Formula & Space group & Case & Functional & Remark & Slope of the formation energy with tensile biaxial strain in the (001) plane (charge 0) [meV/%] & Slope of the formation energy with tensile strain under uniaxial stress along [100] (charge 0) [meV/%] \\
\hline
HfO2 & Pca21 & C on O's site next to Y on Hf's site, in its lowest form at each charge & HSE06 & the supercell may bias an open shell's anisotropy; not checked against measurements & -386 & -134 \\